First-principles data

Q: What does DD-r²SCAN give for Fe on Zn's site in wurtzite ZnO (P63mc) (net spin 5 μB at charge +1 and 4 μB at charge 0) (remark: from an extrapolated curve; such values missed their lab check)?
A: The relaxation energy in charge state 0, from the equilibrium geometry of charge state +1 is 0.98 eV and the HR factor, q = 0, starting at the q = +1 geometry is 17.

Task: estimate the ωB97M-V//ωB97X-D3(BJ) result for the gas-phase ion-pair formation e⁻ + AlH2(NMe2) → AlH2⁻ + NMe2⁺ (rearranged) + e⁻ (remark: not checked against measurements).
Answer: 0 K thermochemical limit for the reaction 8.76 eV

Task: estimate the optB88-vdW//rev-vdW-DF2 result for the reaction Sc(Me-amd)3* → Sc(CH3NC(CH3)NCH2)(Me-amd)2* + H* on Al/Sc-terminated Al3Sc(111) precovered with 6.9 H per nm² (2.03 nm² cell, Me-amd: N,N'-dimethylacetamidinate) (remark: the same calculation in rev-vdW-DF2 missed its lab check on clean surfaces' barriers; the layer rearranges into a higher form than its reference, and a lower one may exist; the search may have missed a lower arrangement of the layer).
Answer: reaction barrier measured from the adsorbed reactant 1.19 eV and transition-state energy referenced to the vapour-phase reactant -1.01 eV

Q: What does PBEsol on HSE06 geometries give for a C dangling bond (backed by three Si) with added F (charge 0; 0.4 Å into the 4H-SiC from the interface at the C face (000-1) of 4H-SiC; nearest its centre are C at 0.7 Å, F at 0.7 Å and Si at 2.1 Å) in a stack of Al2O3 on 4H-SiC(0001) (remark: atoms' shifts narrowly missed their lab check; one small model of the interface; includes a wider rearrangement of the stack)?
A: The defect-induced initial-state O 1s core-level shift for one atom 2.9 Å from the defect center is 0.24 eV, the defect-induced initial-state C 1s core-level shift for one atom 2.9 Å from the defect center is 0.14 eV, the defect-induced initial-state C 1s core-level shift for one atom 3.0 Å from the defect center is 0.12 eV, the defect-induced initial-state O 1s core-level shift for one atom 3.0 Å from the defect center is 0.09 eV, the defect-induced initial-state O 1s core-level shift for one atom 3.1 Å from the defect center is 0.19 eV and the defect-induced initial-state Al 2p core-level shift for one atom 3.1 Å from the defect center is -0.04 eV.

Q: What does PBEsol give for the band of the bend of CH bonded to two C and Ru (the 5th highest in wavenumber of 6 such; 2 modes per cell) at the reacting site after the step RuCp2 → Ru(C5H5)* + C5H5* on clean (111) surface of rhodium (in-plane cell area of 1.0 nm²) (remark: such values missed their lab check in r2SCAN+rVV10; the product may have lower forms)?
A: The harmonic freq. (intensity-weighted avg.) is 852 cm-1.

Q: What does HSE06 give for an O–vacancy defect pair (O_N–Vac_B) in c-boron nitride (charge 0, spin 1, about C3v symmetry, nucleus: N with 4 B at 1.56 to 1.58 Å, 2.46 Å from the atom with the most spin, mean of 6 alike)?
A: The nitrogen-14 hyperfine interaction tensor eigenvalue closest to zero is 1.94 MHz, the principal component of A(¹⁴N) with the second-largest magnitude is 1.96 MHz, the ¹⁴N HFC tensor principal value of greatest magnitude is 5.34 MHz and the core contribution to A_iso(¹⁴N) is -1.02 MHz.

Q: What does LAK give for Hf substituting for Al in a stack of amorphous Al2O3 sandwiched between Mo(110) electrodes, with 6.2 nm⁻² of excess O (interface 1, 2.3 Å from the electrode's outermost plane, site with 5 O neighbours, 8.9×10¹³ per cm²) (remark: one site in one model; not checked against measurements)?
A: The formation energy at the electrode's Fermi level (against hcp Hf and fcc Al) is -0.44 eV.

Task: estimate the rev-vdW-DF2 result for SiBrN(CH3)2(ads) → N(CH3)2(ads) + SiBr(ads) on ZrSi2(021) (Si termination, axis order c < a < b) (remark: this method missed its lab check).
Answer: reaction barrier measured from the adsorbed reactant 0.42 eV

Q: What does PBEsol give for the band of the symmetric N-C stretch of CH3 bonded to N (mixed with the rock of CH3 bonded to N; Si-N stretch of N bonded to two C and Si; one mode per cell) at the reacting site after the step SiMe3(NMe2) → SiMe3* + NMe2* on bare low-quartz SiO2(0001) closed by Si-O-Si bridges (in-plane cell area of 1.4 nm²) (remark: not checked against measurements; the product may have lower forms; rough, from few k-points)?
A: The in-plane IR intensity per cell (x + y) is 22 km/mol.

Task: estimate the RPBE//r²SCAN+rVV10 result for the etch step *AsH + HF(g) → F (on 1 Ga) + *AsH-H (HF splitting its H-F bond; once the site has reacted with 1 HF) on bare GaAs(110) (1.35 nm² cell) (remark: not checked against measurements; other bonds change too).
Answer: ΔE of the same dissociation, separated reactants to lowest-energy product found, bonding not necessarily as in the equation -0.08 eV

Task: estimate the CCSD(T) with measured sublimation enthalpies and rev-vdW-DF2's formation energy of the solid result for the reaction 2 Ni(PF3)4(g) + 27 [Al(CH3)2Cl]2(g) + 57/2 H2(g) → Ni2Al3(s) + 24 Al(CH3)2F(g) + 27 Al(CH3)Cl2(g) + 33 CH4(g) + 8 PH3(g).
Answer: reaction enthalpy ΔH at T = 298 K -3.02 eV

Q: What does LDA on r²SCAN+rVV10 geometries give for a slab of Pca2_1 Hf0.5Zr0.5O2(111) in contact on both sides with the (111) surface of short-circuited platinum electrodes (6 cation planes thick, ordered alloy, fcc Pt strained to fit the film, abrupt single-domain model, polarization counted from cubic fluorite, with Y in place of all the outermost cations and 1/2 O removed for each outermost cation at its top interface, at the top electrode) (remark: the same calculation in r2SCAN+rVV10 missed its lab check; an electrode reconstructed; includes any change in the interface's bonding)?
A: The change in electron Schottky barrier height on polarization reversal (P away from minus toward the electrode) is 0.63 eV.